Simulation summary

When Ge₃ZrTi₂O₉ in #123 is calculated with r2SCAN meta-GGA, the density is 4.914 g/cm³, the mean distance to the nearest neighbour is 2.085 Å, the lattice constant a is 3.969 Å, the lattice constant c is 11.77 Å and the mean distance from the Ge site to its 12 nearest neighbours is 2.799 Å. We ran GGA-PBEsol on ZnCo₂S₄ in #227 (+2.4% equibiaxial strain in (110)) and found that its density is 4.714 g/cm³, its mean distance to the nearest neighbour is 2.258 Å, its shortest distance from S to its first shell of neighbours is 2.238 Å, its longest distance from S to its first shell of neighbours is 2.356 Å and its strain normal to the (110) plane is -1.851 %. When FeCoPtPd in #47 is calculated with GGA-PBEsol, the density is 13.26 g/cm³, the mean distance to the nearest neighbour is 2.634 Å, the lattice constant a is 3.701 Å, the lattice constant b is 3.748 Å, the lattice constant c is 3.758 Å and the mean distance from the Pd site to its 12 nearest neighbours is 2.642 Å. Measurements on In (face-centred tetragonal, I4/mmm) find a density of 7.31 g/cm³ (293 K). We ran GGA-PBEsol on bcc In and found that its density is 7.363 g/cm³, its mean distance to the nearest neighbour is 3.228 Å, its lattice constant a is 3.727 Å and its mean distance from the In site to its 8 nearest neighbours is 3.228 Å. Measurements on AlAs (F-43m) find a density of 3.79 g/cm³ (298 K) and a = 5.662 Å (cubic). When zinc-blende AlAs is calculated with GGA-PBEsol, the density is 3.705 g/cm³, the mean distance to the nearest neighbour is 2.457 Å, the lattice constant a is 5.674 Å and the mean distance from the Al site to its 4 nearest neighbours is 2.457 Å. In experiments on AlN (P63mc), the density is 3.24 g/cm³. We ran GGA-PBEsol on AlN in #187 and found that its density is 3.844 g/cm³, its mean distance to the nearest neighbour is 2.074 Å, its lattice constant a is 2.820 Å, its lattice constant c is 2.571 Å and its shortest distance from Al to another atom is 2.074 Å. We ran GGA-PBEsol on BaSrZrSnO₆ in #216 (+0.8% equibiaxial strain in (001)) and found that its density is 6.236 g/cm³, its mean distance to the nearest neighbour is 2.230 Å, its shortest distance from O to its first shell of neighbours is 2.042 Å, its longest distance from O to its first shell of neighbours is 2.082 Å and its strain normal to the (001) plane is -0.441 %. Experiment gives OsSi (FeSi type, P213) a density of 13.71 g/cm³. When OsSi in #194 (atoms initially in the NiAs-type arrangement) is calculated with GGA-PBEsol, the density is 12.54 g/cm³, the mean distance to the nearest neighbour is 2.438 Å, the lattice constant a is 3.378 Å, the lattice constant c is 5.852 Å and the shortest distance from Os to another atom is 2.438 Å. When AuCuCd₄Sn₄ in #5 is calculated with GGA-PBE, the density is 8.134 g/cm³, the mean distance to the nearest neighbour is 2.758 Å, the lattice constant a is 6.363 Å, the lattice constant b is 11.94 Å, the lattice constant c is 6.371 Å and the β of the conventional cell is 91.41 °. We ran GGA-PBE on Pb2Si3Ge5 in R3m and found that its density is 5.478 g/cm³, its mean distance to the nearest neighbour is 2.514 Å, its lattice constant a is 4.163 Å, its lattice constant c is 52.20 Å and its mean distance from the Pb site to its 4 nearest neighbours is 2.699 Å. We ran r²SCAN+D3(BJ) on ordered GaSe₀.₇₅S₀.₂₅ in #156 (remark: doubtful) and found that its density is 4.793 g/cm³. When LiSbZr₂O₆ in #123 is calculated with GGA-PBE, the density is 4.847 g/cm³, the mean distance to the nearest neighbour is 2.218 Å, the lattice constant a is 4.100 Å, the lattice constant c is 8.297 Å and the mean distance from the Li site to its 20 nearest neighbours is 3.250 Å. When ordered WS₁.₅Se₀.₅ in #25 is calculated with PBE+D3(BJ), the density is 8.326 g/cm³, the mean distance to the nearest neighbour is 2.428 Å, the lattice constant a is 3.185 Å, the lattice constant b is 12.34 Å and the lattice constant c is 5.512 Å. We ran r2SCAN meta-GGA on WMoS6 in P4/mmm and found that its density is 3.867 g/cm³, its mean distance to the nearest neighbour is 2.327 Å, its lattice constant a is 4.661 Å, its lattice constant c is 9.331 Å and its mean distance from the S site to its 2 nearest neighbours is 2.331 Å. We ran r²SCAN+rVV10 on ordered W₀.₂₅Mo₀.₇₅Se₂ in #25 and found that its density is 7.356 g/cm³, its mean distance to the nearest neighbour is 2.531 Å, its lattice constant a is 3.309 Å, its lattice constant b is 13.13 Å, its lattice constant c is 5.733 Å and its mean distance from the Se site to its 3 nearest neighbours is 2.532 Å. When ordered Ga₀.₅Al₀.₅Sb in #156 is calculated with GGA-PBEsol, the density is 4.878 g/cm³, the mean distance to the nearest neighbour is 2.656 Å, the lattice constant a is 4.331 Å, the lattice constant c is 7.131 Å and the mean distance from the Sb site to its 4 nearest neighbours is 2.659 Å.